MnNiSn (F-43m), (311) surface; r2SCAN meta-GGA; γ_surf 1.38 J m⁻²
CaCo₂As₂ (I4/mmm), (001)-oriented surface; r2SCAN meta-GGA; γ_surf 0.84 J m⁻²
Rb2Te2 (P-62m), (10-12) surface; r2SCAN+D3; γ_surf 0.32 J m⁻²
ordered ZnSn₀.₅Ge₀.₅N₂ (Pc), (100)-oriented surface; r2SCAN meta-GGA; γ_surf 1.73 J m⁻²
PaCl₅ (C2/c), (101̄)-oriented surface; r2SCAN+rVV10; γ_surf 0.16 J m⁻²
AlSb (F-43m), (100) surface; r2SCAN meta-GGA; γ_surf 0.88 J m⁻²
SrAu2SiSe4 (C2221), (011) surface; r2SCAN+rVV10; γ_surf 0.36 J m⁻²
HfSnO₄ (Cmmm), (100)-oriented surface; r2SCAN meta-GGA; γ_surf 1.22 J m⁻²
Hf₃GeO₈ (I4̄2m), (112)-oriented surface; r2SCAN+rVV10; γ_surf 1.79 J m⁻²
BaCdGa4O8 (Imm2), (011) surface; r2SCAN meta-GGA; γ_surf 1.13 J m⁻²
CuInSnSe₄ (I4̄), (100)-oriented surface; r2SCAN meta-GGA; γ_surf 0.40 J m⁻²
pyrophanite (MnTiO3) (R-3), (10-14) surface; r2SCAN+U; γ_surf 0.98 J m⁻²
Nb₄ZnSi (P4/mcc), (210)-oriented surface; r2SCAN meta-GGA; γ_surf 2.62 J m⁻²
Ga₄GeSb₂Te (I4̄2m), (110)-oriented surface; r2SCAN meta-GGA; γ_surf 0.57 J m⁻²
LiMg8Au6 (R-3), (21-31) surface; r2SCAN meta-GGA; γ_surf 0.90 J m⁻²
CuGaSeS (Pmm2), (001) surface; r2SCAN meta-GGA; γ_surf 0.44 J m⁻²
Mn₃Co₄Ge (R3̄m), (112̄6)-oriented surface; r2SCAN meta-GGA; γ_surf 2.37 J m⁻²
YSc₂S₄ (Cmmm), (021)-oriented surface; r2SCAN meta-GGA; γ_surf 0.66 J m⁻²
ordered CuGaTe₀.₅Se₁.₅ (C2), (201̄)-oriented surface; r2SCAN meta-GGA; γ_surf 0.42 J m⁻²
ZrFe3Ge2 (P21/m), (210) surface; r2SCAN meta-GGA; γ_surf 1.53 J m⁻²
Ba₃NiO₄ (R3̄c), (011̄5)-oriented surface; r2SCAN meta-GGA (remark: perhaps lowered by a distortion); γ_surf 0.73 J m⁻²
Fe₁₃Co₃ (P4/mmm), (110)-oriented surface; r2SCAN meta-GGA; γ_surf 2.62 J m⁻²
BaAg2SiTe4 (I222), (001) surface; r2SCAN+rVV10 (remark: perhaps lowered by a distortion); γ_surf 0.39 J m⁻²
Li₂Ca₂Cu₁₅ (R3̄m), (101̄1)-oriented surface; r2SCAN meta-GGA; γ_surf 1.31 J m⁻²
FePd5 (Cmmm), (131) surface; r2SCAN meta-GGA; γ_surf 1.58 J m⁻²
B₄C (Cm), (311̄)-oriented surface; r2SCAN meta-GGA (remark: may be polar); γ_surf 3.23 J m⁻²
Hf₂NbC₃ (P3̄m1), (101̄2)-oriented surface; r2SCAN meta-GGA; γ_surf 1.69 J m⁻²
Rb4PbP2Se8 (Ibam), (001) surface; r2SCAN+rVV10; γ_surf 0.33 J m⁻²
Er5Pt2Tl4 (Pbam), (120) surface; r2SCAN meta-GGA; γ_surf 1.11 J m⁻²
CaNb2O6 (P21/c), (101) surface; r2SCAN meta-GGA; γ_surf 1.06 J m⁻²
Ag2CdSiTeSe3 (Cm), (001) surface; r2SCAN+rVV10 (remark: may be polar); γ_surf 0.88 J m⁻²
NiCu₃ (Cmmm), (112)-oriented surface; r2SCAN meta-GGA; γ_surf 1.81 J m⁻²